{"compound": "ZnO in the NaCl (B1) structure containing 41.7% calcium on the metal sites", "system": "stress-free, one quasi-random Zn28Ca20O48 cell", "method": "PBEsol", "remark": "the same calculation in r2SCAN+rVV10 missed its lab check", "energy relative to the wurtzite-type (B4) structure [meV per formula unit]": 13.2}
{"compound": "Sr/Hf co-substituted AlN in the layered hexagonal phase, kept flat, with cation-site fractions of 4.17% and 4.17%, respectively", "system": "stress-free, one quasi-random Al44Sr2Hf2N48 cell", "method": "LDA", "remark": "not checked against measurements", "energy relative to the wurtzite-type (B4) structure [meV per formula unit]": 195.0}
{"compound": "layered hexagonal (held flat) AlN with In on 4.17% of the cation sites and Gd on 4.17% of the cation sites", "system": "stress-free, one quasi-random Al44In2Gd2N48 cell", "method": "PBEsol", "remark": "not checked against measurements", "energy relative to the wurtzite-type (B4) structure [meV per formula unit]": 210.5}
{"compound": "rock salt AlN with P on 2.08% of the anion sites", "system": "stress-free, Al48PN47 cell", "method": "PBEsol", "remark": "the same calculation in r2SCAN+rVV10 missed its lab check", "energy relative to the wurtzite-type (B4) structure [meV per formula unit]": 253.4}
{"compound": "zinc blende GaN co-doped with 4.17% Ca and 4.17% Sn on the cation sites", "system": "stress-free, one quasi-random Ga44Ca2Sn2N48 cell", "method": "PBEsol", "remark": "not checked against measurements", "energy relative to the wurtzite-type (B4) structure [meV per formula unit]": 25.3}
{"compound": "zincblende AlN with 4.17% of the anion sites occupied by As", "system": "stress-free, Al48N46As2 cell", "method": "PBEsol", "remark": "not checked against measurements", "energy relative to the wurtzite-type (B4) structure [meV per formula unit]": 51.6}
{"compound": "zinc blende Zn0.67Mg0.33O with Zr on 2.08% of the cation sites and compensating vacancies on 2.08% of the cation sites", "system": "stress-free, one quasi-random Zn30Mg16ZrO48 cell", "method": "r²SCAN", "remark": "not checked against measurements", "energy relative to the wurtzite-type (B4) structure [meV per formula unit]": 42.4}
{"compound": "Ca/Nb co-substituted GaN in the layered hexagonal phase, kept flat, with cation-site fractions of 25% and 12.5%, respectively", "system": "stress-free, one quasi-random Ga30Ca12Nb6N48 cell", "method": "HSE06 on r2SCAN+rVV10 geometries", "remark": "not checked against measurements", "energy relative to the wurtzite-type (B4) structure [meV per formula unit]": 230.3}